Calculated properties

Calculations on a dangling bond on a Ge atom bound to three Si atoms in the vicinity of the unstrained Si0.75Ge0.25(001)–SiO2 interface (0.5 Å into the Si0.75Ge0.25 from interface 2, total charge 0, reaction: Ge• + NH3 → Ge-NH2 + H) with r²SCAN+rVV10 (remark: one path at one site in one model; the bonds that change differ from those named; the released atom ends up bonded, not free; not checked against measurements) yield a transition-state energy relative to the isolated neutral dangling bond and gas-phase NH3 of 1.35 eV.